Q: What does PET-OMAD-S (machine-learned potential) give for Cd3SnTe4 [Imma]?
A: The V/N is 28 Å³ per atom.

Q: What does rev-vdW-DF2 give for Mo4S4SeTe3 [P3m1]?
A: The cell length a is 3.320 angstrom, the c-axis lattice parameter is 26.14 angstrom, the density ρ is 6.483 g cm⁻³, the mean NN distance is 2.511 angstrom, the minimum first-shell distance around S is 2.423 angstrom and the maximum first-shell S–neighbour separation r_max is 2.436 angstrom.

Task: estimate the DFT-PBEsol result for Pb2ZrTiO6 (lead zirconate titanate 50/50) [P4/mmm] (remark: doubtful).
Answer: average electron effective mass 0.75 mₑ

Q: What does PW91 give for FeCo3PdNi3 [P-4m2]?
A: The density of electronic states g(E) within roughly 0.2 eV on either side of the Fermi level is 1.108 states/eV per atom, the spin polarization near the Fermi level is -69.10 % and the largest local magnetic moment (spin contribution) is 2.611 Bohr magnetons.

Q: What does DFT-PBE give for HfSiC2 [R3m]?
A: The lowest zone-center optical phonon frequency (negative if imaginary) is 131.2 1/cm.

Task: estimate the DFT (r2SCAN) result for HfZrS4 [P-4m2].
Answer: calculated band gap 1.2 eV

Task: estimate the DFT-PBEsol result for InH2F [P4/mmm] (ε_[001] = +0.75%, uniaxial).
Answer: V/N 15 Å³ per atom

Task: estimate the DFT-PBEsol result for Hf2S3Se [P3m1].
Answer: calculated E_g^dir 1.318 eV

Q: What does DFT-PBEsol give for CoIn3 [P42/mnm] (on the lattice of RhIn3)?
A: The density of electronic states g(E) within roughly 0.4 eV on either side of the Fermi level is 0.544 states/eV per atom.

Q: What does DFT (r2SCAN) give for Hg2O (dimercury oxide) [Pn-3m]?
A: The V/N is 23 Å³ per atom.

Task: estimate the DFT (LDA) result for Ta3NbO10 [Amm2].
Answer: average electron effective mass 0.85 mₑ

Task: estimate the SevenNet-0 (machine-learned potential) result for half-Heusler ZrCoSb [F-43m].
Answer: V/N 19 Å³ per atom